At the RPBE level, Ir_Si-V_Si pair in iridium monosilicide (No. 62) (remark: the same calculation in r2SCAN missed its lab check on diffusion in compounds; the perfect crystal would probably distort at 0 K; the crystal distorts easily, so it may depend on the cell; may not be converged with the cell's size) shows an E_f + Em for diffusion along [010], stoichiometric crystal at 300 °C of 3.70 eV.

According to DFT (PBEsol), a Si-site vacancy in zirconium disilicide (No. 63) (remark: the same calculation in r2SCAN missed its lab check on diffusion in compounds) has an activation enthalpy for diffusion parallel to c, ΔHf + ΔHm, at stoichiometry and 300 °C of 1.62 eV.

At the DFT (PBEsol) level, Rh_Si-V_Si pair in Rh2Si (No. 62) (remark: the same calculation in r2SCAN missed its lab check on diffusion in compounds; a lower path may exist) shows an activation enthalpy for diffusion parallel to c, ΔHf + ΔHm, at stoichiometry and 300 °C of 6.16 eV.

At the RPBE level, the Ni adatom on Si-terminated fluorite NiSi2(311) (most stable bulk-truncated termination) (remark: the same calculation in r2SCAN missed its lab check on pure metals' adatoms; its lowest form is Ni on Si's site plus Si adatom; which defect holds an off-stoichiometry is unsure; a lower path may exist; a lower form of the defect may exist; this ideal face wouldn't be stable in equilibrium) shows a sum of formation and migration energies for diffusion along [0-11], stoichiometric composition at 300 °C of 1.16 eV and a total activation energy of diffusion (E_form + E_mig), direction perpendicular to [0-11], stoichiometric crystal at 300 °C of 1.96 eV.

According to DFT (PBEsol), Hf_Si-V_Si pair in hafnium disilicide (No. 63) (remark: the same calculation in r2SCAN missed its lab check on diffusion in compounds) has an activation enthalpy for diffusion parallel to c, ΔHf + ΔHm, at stoichiometry and 300 °C of 5.19 eV and a migration barrier along the c axis relative to the lowest metastable state on the path of 0.95 eV.

At the RPBE level, the Ca vacancy on Ca/Si-terminated CrB-type CaSi(001) (ideal cut) (remark: the same calculation in r2SCAN missed its lab check on pure metals' adatoms; its lowest form is Si vacancy plus Si on Ca's site; a lower path may exist; may not be converged with the cell's size; this ideal face wouldn't be stable in equilibrium) shows a total activation energy of diffusion (E_form + E_mig), direction perpendicular to [100], stoichiometric crystal at 300 °C of 3.08 eV.